First-principles data

HSE06 on r²SCAN geometries run on InGaZnO4 with an amorphous structure, O atom (bonded to 1 In and 2 Ga; 2.91 Å from the defect) at interstitial H (charge -1; as H on metal; nearest metals Ga at 1.7 Å, Zn at 1.7 Å, Ga at 3.0 Å, In at 3.3 Å and Ga at 3.4 Å) (remark: such values missed their lab check; a learned potential made the glass; the structure isn't a minimum in HSE06; usually not the lowest form at this charge) finished: C_Q(¹⁷O) = 5.81 MHz